Calculated properties

RPBE on rescaled r²SCAN geometries predicts that one additional Ar atom incorporated in an amorphous Ta$_4$N$_5$ matrix (mean over cells, most stable site half filled in equilibrium with ideal Ar gas) (remark: not checked against measurements; a most stable site has a host atom moved to another place, and a lower one may have been missed; a cell of the glass isn't fully settled; a learned potential made the glass) has a decadic logarithm of the 25 °C gas pressure in bars of 60.9, a decadic logarithm of the 100 °C gas pressure in bars of 50.0 and a decadic logarithm of the 400 °C gas pressure in bars of 30.7.